Relaxed structures from a DFT study of Ti substituting for Rh at the Σ3 (111)[1-10] symmetric tilt grain boundary in CsCl-type RhAl

They can include metastable forms and reference structures, such as a clean host or a free molecule. Learned potentials proposed many of the starting structures, and made any amorphous part.

A slab (Al56Rh55Ti, net moment 2 μB), relaxed in r2SCAN with the first 20 atoms held:
112
Lattice="8.4246 0 0 4.2123 7.2959 0 0 0 36.31" pbc="T T F"
Rh 4.208 2.438 16.63
Rh 8.42 2.438 16.63
Rh 6.314 6.086 16.63
Rh 10.526 6.086 16.63
Al 4.208 0.006 17.323
Al 8.421 0.006 17.323
Al 6.314 3.654 17.323
Al 10.527 3.654 17.323
Rh 2.102 1.222 18.542
Rh 6.314 1.222 18.542
Rh 4.208 4.87 18.542
Rh 8.42 4.87 18.542
Al 4.208 0.006 19.759
Al 8.421 0.006 19.759
Al 6.314 3.654 19.759
Al 10.527 3.654 19.759
Rh 4.208 2.438 20.448
Rh 8.42 2.438 20.448
Rh 6.314 6.086 20.448
Rh 10.526 6.086 20.448
Rh 8.42 2.46 6.524
Rh 6.332 6.075 6.524
Rh 10.508 6.075 6.524
Al 8.42 0.007 7.089
Al 6.325 3.661 7.168
Al 10.515 3.661 7.168
Al 8.42 7.289 7.169
Rh 2.127 1.236 8.084
Rh 6.289 1.236 8.084
Rh 4.208 4.841 8.082
Rh 8.42 4.87 8.119
Al 4.208 2.438 8.775
Al 8.42 2.436 8.904
Al 6.312 6.087 8.904
Al 10.528 6.087 8.904
Rh 4.208 0.019 9.799
Rh 8.42 0.006 9.817
Rh 2.112 3.648 9.798
Rh 6.303 3.648 9.798
Al 2.105 1.224 10.59
Al 6.311 1.224 10.59
Al 4.208 4.865 10.59
Al 8.42 4.869 10.6
Rh 4.208 2.438 11.494
Rh 8.42 2.443 11.501
Rh 6.318 6.084 11.501
Rh 10.522 6.084 11.501
Al 4.208 0.008 12.32
Al 8.42 0.005 12.324
Al 6.312 3.652 12.32
Al 10.529 3.652 12.32
Rh 2.1 1.221 13.198
Rh 6.316 1.221 13.198
Rh 4.208 4.872 13.198
Rh 8.42 4.87 13.206
Al 4.208 2.437 14.065
Al 8.42 2.437 14.075
Al 6.314 6.085 14.075
Al 10.526 6.085 14.075
Rh 4.208 0.007 14.877
Rh 8.42 0.005 14.878
Rh 6.312 3.653 14.878
Rh 10.528 3.653 14.878
Al 2.102 1.222 15.833
Al 6.314 1.222 15.833
Al 4.208 4.87 15.832
Al 8.42 4.87 15.834
Al 2.101 1.221 21.246
Al 6.315 1.221 21.246
Al 4.208 4.871 21.246
Al 8.42 4.869 21.237
Rh 4.208 0.001 22.205
Rh 8.42 0.004 22.204
Rh 6.317 3.654 22.205
Rh 10.523 3.654 22.205
Al 4.208 2.436 22.985
Al 8.42 2.432 23.012
Al 6.31 6.087 23.012
Al 10.53 6.087 23.012
Rh 2.1 1.219 23.882
Rh 6.316 1.219 23.882
Rh 4.208 4.869 23.882
Rh 8.42 4.867 23.878
Al 4.208 0.001 24.756
Al 8.42 0.003 24.759
Al 6.316 3.652 24.755
Al 10.524 3.652 24.755
Rh 4.208 2.434 25.541
Rh 8.42 2.423 25.6
Rh 6.304 6.087 25.599
Rh 10.536 6.087 25.599
Al 8.42 4.866 26.43
Al 2.1 1.216 26.504
Al 6.315 1.216 26.504
Al 4.208 4.869 26.504
Rh 8.42 0.002 27.309
Rh 6.32 3.652 27.267
Rh 10.52 3.652 27.267
Rh 8.42 7.29 27.267
Al 4.208 2.433 28.036
Al 8.42 2.401 28.326
Al 6.286 6.098 28.324
Al 10.554 6.098 28.325
Rh 8.42 4.865 28.889
Rh 2.177 1.262 29.061
Rh 6.239 1.262 29.06
Rh 4.208 4.781 29.06
Al 12.632 7.295 29.833
Al 6.48 3.742 29.877
Al 10.36 3.742 29.877
Al 8.42 7.105 29.878
Ti 4.208 2.432 30.689
